1. low-cristobalite SiO2(101) (single-silanol coverage: 4.9 nm⁻²), band of the O-H stretch of hydrogen-bonded OH bonded to Si (one mode per cell) at the reacting site after the step O-HfCl3* + H2O2 → O-HfCl2(OOH)* + HCl (earlier: HfCl4 binds at O-H and loses Cl as HCl), 1.6 nm² cell: DFT (PBEsol) (remark: not checked against measurements; the product may have lower forms; rough, from few k-points) IR intensity per cell summed over both in-plane directions 1500 km/mol